Computed values

## the aqueous conversion of [HfCl(H2O)7]³⁺ (dodecahedral, singlet) to [HfCl(H2O)8]³⁺ (capped square antiprismatic, singlet), balanced by liquid water
PBE0-D3(BJ)/SMD//B3LYP-D4 with no outer waters results
remark: not checked against measurements
standard-state Gibbs free energy change (25 °C): 30.8 kJ/mol

## amorphous Ru46W28N26 with one Ru atom replaced by Cu, site average
r²SCAN results
remark: a learned potential made the glass
net atomic charge of Cu from Bader analysis: 0.13 e
VB(Cu): 11.1 Å³
Cu magnetic moment: 0.0 μB
nearest-neighbor distance of Cu: 2.02 Å

## 5L-MoS2 in the AbA/BcB/AbA/BaB/AbA stacking configuration, stacking order: bottom → top, anions: uppercase
r²SCAN+rVV10 results
remark: not checked against measurements
conduction band minimum at 0.53 of the way along Γ–K relative to the top vacuum level: -4.402 eV
layer-resolved CBM weight (layer 1, numbered bottom to top): 4 %
layer-resolved CBM weight (layer 2, numbered bottom to top): 12 %
layer-resolved CBM weight (layer 3, numbered bottom to top): 33 %
layer-resolved CBM weight (layer 4, numbered bottom to top): 37 %
layer-resolved CBM weight (layer 5, numbered bottom to top): 14 %

## monoclinic zirconia (P21/c, no. 14), Rh atom occupying a Zr lattice site
DD-RSH-CAM results
remark: less sure for a partly filled d or f shell
transition level ε(1+/0) measured from the VBM: 1.70 eV
transition level ε(1+/0) measured down from the CBM: 4.59 eV
transition level ε(0/1−) measured from the VBM: 2.24 eV
transition level ε(0/1−) measured down from the CBM: 4.05 eV
transition level ε(1−/2−) measured from the VBM: 4.42 eV
transition level ε(1−/2−) measured down from the CBM: 1.87 eV

## elementary step CH3NHCCH2* + * → CH2CNHCH2* + H* on Rh(111)
rev-vdW-DF2 results
C-H bond length in the transition state (breaking bond): 1.51 Å
ν‡ (magnitude of the imaginary frequency, fixed slab): 906 1/cm
q_ads(TS), net Bader charge: -0.11 e
change in forward activation energy on including zero-point energy: -0.22 eV

## a-Ga2O3, Ga atom (neighbours O at 1.89, 1.90, 1.93, 1.96 and 1.99 Å; nearest metal Ga at 2.94 Å; 4.72 Å from the defect) at an O vacancy (charge +1; the missing O was bonded to 3 Ga; nearest metals Ga at 1.7 Å, Ga at 1.9 Å, Ga at 2.5 Å, Ga at 3.0 Å and Ga at 3.5 Å)
r²SCAN results
remark: a learned potential made the glass; this form is never the stable one in HSE06
s-like net spin within the atom's PAW radius: 0.003 electrons
p spin population ρp inside the atom's PAW sphere: 0.003 electrons
d spin density integrated over the atom's PAW sphere: 0.002 electrons

## α-cristobalite SiO2(101) slab with a surface Cl density of 4.9 atoms/nm², surface Cl atom (bonded to Si; level with the surface's top heavy atom; one of 4 alike)
PBEsol ΔSCF on r²SCAN+rVV10 geometries results
remark: its lab check passed, but had no case like this
Cl 2p3/2 core ionization energy (vacuum-level reference, calibrated using one measured peak): 205.90 eV

## octamethylcyclotetrasiloxane adsorbed on hydroxylated α-Al2O3(0001), with 15.3 bridging OH per nm², 0.73 intact molecules per nm²
RPBE-D3//r²SCAN+rVV10 results
remark: not checked against measurements
adsorption energy E_ads (negative = exothermic): -1.18 eV

## wurtzite zinc oxide, Ga atom occupying a Zn lattice site, charge state +1, free-carrier scattering neglected, defect concentration 1 × 10²⁰ cm⁻³, directionally averaged
HSE06 (partly with r²SCAN force constants) + T-matrix and Boltzmann transport results
remark: the same calculation in r2SCAN missed its lab check on dopants that give free carriers
lattice thermal conductivity κL at 300 K in the mass-only approximation for defect scattering: 54.1 W m-1 K-1

## bare W(110) surface, reaction MoF6 → MoF5* + F* at a full inhibitor layer of 3-hexyne (bound by hexyne → C6H9* + ½ H2; 3.4 per nm²), supercell area 1.48 nm², p_gas = 10 Pa
transition-state theory on rev-vdW-DF2//r²SCAN+rVV10 results
remark: not checked against measurements; a product has no bond to the surface, and might desorb; each molecule is taken to wait as the bound ion; from a constrained structure, not a true saddle; its electronic state is in doubt; with estimated vibrations
log kb (base 10, backward reaction, s⁻¹) at 400 °C: 8.0

## the reaction CH3OH* → CH3O* + H* on Ru(0001) precovered with 1.3 PhEt per nm², 1.59 nm² cell, PhEt: ethylbenzene
harmonic transition-state theory on RPBE//rev-vdW-DF2 results
remark: any barrier to entering the layer is left out
log10 of the reactive sticking coefficient at 300 °C, neglecting site blocking by the layer: -8.8

## aqueous cleavage of the As-O bond of As(OH)2-OAs(OH)2 (a cluster model of the native oxide of a III-V compound of As) by H3PO4, 3 extra explicit H2O, [etchant] = 1 M, direct route, no adduct
PBE0-D3(BJ)/SMD//B3LYP-D4 results
remark: this method missed its lab check
free energy of activation ΔG_act (25 °C, max. rise from reactants or any prior minimum): 59.8 kJ/mol
log10 of the reaction rate per bond in 1/s from the Eyring equation at 25 °C with 1 M etchant: 2.3

## Ti(NH3)F4(ads) → Ti(NH2)F4(ads) + H(ads) on TiN(100) with mixed N/Ti termination
optB88-vdW//rev-vdW-DF2 results
remark: the same calculation in rev-vdW-DF2 missed its lab check
Ea from the adsorbed reactant: 1.49 eV

## one Ti atom on free-standing single-layer 1H-MoS2 with 2 S vacancies at nearest separation across the two faces, at +6% (tensile) biaxial strain
r²SCAN+rVV10 results
remark: this method missed its lab check
binding energy at the most stable site, relative to the free atom (positive = bound): 5.82 eV
E_f at the lowest-energy site (μ_Ti = bulk Ti): -0.95 eV
most favorable site energy, adatom on the perfect sheet as reference: -2.39 eV

## O(2×1)/Mo(110) with threefold-hollow adsorption at θ_O = 0.5, surface Mo atom (bonded to O and 10 Mo, and to C of the adsorbate; 1.0 Å below the adsorbate-free surface's top heavy atom) beside intact adsorbed Mo(CO)6, surface coverage 0.89 nm⁻²
r²SCAN ΔSCF on r²SCAN+rVV10 geometries results
remark: its lab check passed, but had no case like this; at best metastable, as a reacted form is lower
Fermi-referenced Mo 3d5/2 XPS binding energy calibrated to a single measured peak: 228.00 eV
molybdenum 3d5/2 core-electron binding energy shift (ΔCEBE) from the same level in the substrate: 0.10 eV
initial-state Mo 3d5/2 chemical shift referenced to the substrate signal: 0.18 eV
Mo 3d5/2 core-level shift from the substrate line (final-state part only): -0.08 eV

## short-circuited TiN(111)/AlN(0001)/TiN(111) capacitor with a wurtzite film and N-terminated electrodes, 8 cation monolayers, single-domain state, abrupt contacts to rs-TiN strained onto the film
HSE06 band edges on the r²SCAN+rVV10 line-up results
remark: this method missed its lab check; an electrode reconstructed; sensitive to the k-mesh
electron barrier height for polarization directed away from the interface: 2.83 eV
electron Schottky barrier height with polarization pointing toward the interface: 3.23 eV
p-type SBH (polarization away from the interface): 2.85 eV
Φp (P pointing toward the interface): 2.45 eV

## fluorinated silica glass (SiOF) at 7 at.% F (simulated as Si36F8O68), reaction Si-F + H2O → Si-OH + HF of one molecule with one Si-F bond, for a single 1.58 Å bond judged typical, the attacked silicon binding fluorine at 1.58 Å and three oxygen atoms at 1.60, 1.60 and 1.63 Å, the leaving fluorine binding 1 Si
PBE0-D3(BJ) on r²SCAN+rVV10 geometries results
remark: not checked against measurements; the glass is a bond-switching model
encounter complex energy relative to the infinitely separated molecule and glass: -0.42 eV

## InAs (space group F-43m) doped with 5.6×10²⁰ cm⁻³ Sn occupying 3.12% of the In sublattice, non-SOC calculation, ordered array of charge-neutral dopants, undoped r2SCAN+rVV10 cell parameters
HSE06 on r²SCAN geometries results
remark: not checked against measurements; the Fermi level is uncertain; the sampled k-points may miss some valleys
penetration of the Fermi level into the conduction band: 1.362 eV

## unsupported ultrathin film of rutile-phase TiO2 (P42/mnm) consisting of 12 cation planes parallel to (001), uncovered surfaces
PBEsol in Quantum ESPRESSO on r²SCAN+rVV10 geometries results
remark: not checked against measurements
surface energy (mean of both faces): 1.36 J m⁻²

## a-InGaZnO4 + 1 H2O (incorporated molecularly or as 2 OH), at a site beside a void where it rests at charge 0 as two hydroxyls, with O bonded to Zn at 2.01 Å, Zn at 2.06 Å, In at 2.20 Å, and O bonded to Ga at 2.02 Å, In at 2.12 Å, Fermi level at the conduction band minimum, against water vapour
DD-PBE0 results
remark: a learned potential made the glass; not checked against measurements, and a related check on crystals missed; without dispersion; one site in one model
energy required to form the defect in charge state 0: -0.82 eV

## CeCo4B4-type YRh4B4, after r2SCAN structural relaxation
LAK + Boltzmann transport with a constant mean free path results
remark: the same calculation in r2SCAN missed its lab check
apparent carrier concentration from the magnitude of the mean Hall coefficient at 295 K: 3.90 ×10²² cm⁻³
Hall mobility per nm of mean free path at 295 K: 1.17 cm²/(V s)

## Si(001)-(2×1):Cl, neutral Bi atom on Si's site, in-plane supercell area 2.36 nm²
r²SCAN+rVV10 results
average Bi–host bond length for Bi in the sixth atomic layer: 2.63 Å
mean length of the Bi atom's bonds to the host (in the ninth atomic layer): 2.63 Å
mean length of the Bi atom's bonds to the host (in the top atomic layer, without that site's Cl): 2.72 Å

## m-hafnium oxide, O vacancy defect, at the O site with 4 Hf neighbors (average distance 2.20 Å), spin moment 0 μB in the 0 charge state and 1 μB in the -1 charge state
r²SCAN results
remark: such energies were too low in their lab check
vertical optical ionization energy, electron to the conduction band, initial charge state -1: 0.84 eV

## pentatitanium trisilicide (Ti5Si3) (P63/mcm, no. 193), Si antisite on the Ti site, Ti 4d site
RPBE + dilute-defect thermodynamics results
remark: not checked against measurements
effective E_f of the defect in stoichiometric material at low T: 3.24 eV